DFT results

α-cristobalite SiO2(101) with 4.9 single silanols per nm², reaction O-AlMe(OiPr)* + H2O + H2O → O-Al(OH)(OiPr)* + CH4 + H2O (co-reactant's ligand exchange; following O-H* + AlMe2(OiPr) → O-AlMe(OiPr)* + CH4; the grafted Al is bonded to one O and one OH of the surface), 1.63 nm² cell by ωB97M-V//r²SCAN+rVV10 (remark: not checked against measurements) → energy of co-adsorbing both molecules ahead of reaction (negative when bound) -1.51 eV, reaction energy from separated reactants to separated products -1.34 eV, reaction energy at the most stable site found, from separated reactants to separated products -1.45 eV, energy of the adsorbed products relative to the separated reactants, before desorption -2.06 eV, total desorption energy of the two gaseous products 0.72 eV